First-principles data

zinc blende cadmium(II) selenide [F-43m] / DFT-PBE / maximum zone-centre phonon frequency ω$_{max}$ of the modelled cell 170.1 cm-1
monoclinic Al2 As1 In2 P2 Sb1 [Pm] / DFT (r2SCAN) / maximum zone-centre phonon frequency ω$_{max}$ of the modelled cell 403.5 cm-1 / mixing enthalpy with respect to Amm2 In$_{2}$Al$_{2}$P$_{3}$Sb and Amm2 In$_{2}$Al$_{2}$As$_{3}$Sb 4.915 meV per atom
orthorhombic I2 Nb1 Se16 Ta3 [F222] / MACE-MPA-0 (machine-learned potential) / maximum zone-centre phonon frequency ω$_{max}$ of the modelled cell 261.4 cm-1 / mixing enthalpy with respect to I422 Ta$_{2}$Se$_{8}$I and I422 Nb$_{2}$Se$_{8}$I -1.762 meV per atom
monoclinic S6 Sb8 Se1 Te5 [Pm] / MACE-MPA-0+D3(BJ) (machine-learned potential) / maximum zone-centre phonon frequency ω$_{max}$ of the modelled cell 304.6 cm-1 / mixing enthalpy with respect to P21/m Sb$_{4}$S$_{3}$Se$_{3}$ and P21/m Sb$_{4}$S$_{3}$Te$_{3}$ 2.461 meV per atom
MgHg3S2O2 [P3m1] / r²SCAN+D4 / maximum zone-centre phonon frequency ω$_{max}$ of the modelled cell 452.7 cm-1
AgBiTeCl2 [Cmcm] / SevenNet-l3i5+D3(BJ) (machine-learned potential) / maximum zone-centre phonon frequency ω$_{max}$ of the modelled cell 222.8 cm-1
orthorhombic trilithium antimonide [Immm] / SevenNet-l3i5+D3(BJ) (machine-learned potential) / maximum zone-centre phonon frequency ω$_{max}$ of the modelled cell 376.8 cm-1
Sn4Ge3C [P-43m] / PET-OMAD-S (machine-learned potential) / maximum zone-centre phonon frequency ω$_{max}$ of the modelled cell 460.4 cm-1 / mixing enthalpy with respect to F-43m SnGe and F-43m SnC 114.2 meV per atom
cubic As1 Ga4 P3 [P-43m] / SevenNet-l3i5 (machine-learned potential) / maximum zone-centre phonon frequency ω$_{max}$ of the modelled cell 321.1 cm-1 / mixing enthalpy with respect to F-43m GaAs and F-43m GaP -0.270 meV per atom
Ga4Sb3As [P-43m] / SevenNet-0 (machine-learned potential) / maximum zone-centre phonon frequency ω$_{max}$ of the modelled cell 186.5 cm-1 / mixing enthalpy with respect to F-43m GaSb and F-43m GaAs 12.66 meV per atom
tetragonal Pb1 Sn2 Sr1 [P4/mmm] / DFT-PBE / maximum zone-centre phonon frequency ω$_{max}$ of the modelled cell 134.4 cm-1
orthorhombic Al3 As1 In1 P1 Sb2 [Pmm2] / DFT (r2SCAN) / maximum zone-centre phonon frequency ω$_{max}$ of the modelled cell 387.7 cm-1 / mixing enthalpy with respect to Pmm2 InAl$_{3}$As$_{2}$Sb$_{2}$ and Pmm2 InAl$_{3}$P$_{2}$Sb$_{2}$ -0.075 meV per atom
Al4PSb3 [I-42m] / DFT-PBEsol / maximum zone-centre phonon frequency ω$_{max}$ of the modelled cell 388.5 cm-1
Sn3PbS4 [Pm-3m] / DFT-PBEsol / maximum zone-centre phonon frequency ω$_{max}$ of the modelled cell 154.8 cm-1
trigonal Li1 Na1 S1 Se1 [P3m1] / PET-OMat-S (machine-learned potential) / maximum zone-centre phonon frequency ω$_{max}$ of the modelled cell 351.6 cm-1
zinc blende SiGe / GFN1-xTB (tight binding) / maximum zone-centre phonon frequency ω$_{max}$ of the modelled cell 332.1 cm-1 / ΔH$_{mix}$ from the Fd-3m end members Ge and Si -50.24 meV per atom
Al1 Ga1 N2, two-dimensional (2D) nanosheet / DFT (r2SCAN) / maximum zone-centre phonon frequency ω$_{max}$ of the modelled cell 894.3 cm-1
MgSnGe2O4, sheet / DFT (r2SCAN) / maximum zone-centre phonon frequency ω$_{max}$ of the modelled cell 643.5 cm-1
diamond-cubic germanium [Fd-3m] / Tersoff (force field) / maximum zone-centre phonon frequency ω$_{max}$ of the modelled cell 329.9 cm-1
monoclinic Hf1 O8 Ti2 V1 [P2] / PET-OMat-S (machine-learned potential) / maximum zone-centre phonon frequency ω$_{max}$ of the modelled cell 795.1 cm-1 / mixing enthalpy with respect to C222 Ti$_{3}$VO$_{8}$ and C222 Hf$_{3}$VO$_{8}$ 6.577 meV per atom
ScAlInGaO6 [R3] / DFT (r2SCAN) / maximum zone-centre phonon frequency ω$_{max}$ of the modelled cell 690.0 cm-1 / mixing enthalpy with respect to R3 Sc$_{2}$InGaO$_{6}$ and R3 Al$_{2}$InGaO$_{6}$ -1.471 meV per atom
monoclinic O1 Pb4 S1 Se1 Te1 [P2/m] / DFT-PBEsol / maximum zone-centre phonon frequency ω$_{max}$ of the modelled cell 219.3 cm-1
cubic Al1 Ga3 N4 [Pm-3m] / DFT-PBEsol / maximum zone-centre phonon frequency ω$_{max}$ of the modelled cell 602.8 cm-1 / mixing enthalpy with respect to Fm-3m AlN and Fm-3m GaN 25.21 meV per atom
orthorhombic Au2 P2 Si1 [Cmcm] / PET-OMat-S (machine-learned potential) / maximum zone-centre phonon frequency ω$_{max}$ of the modelled cell 538.3 cm-1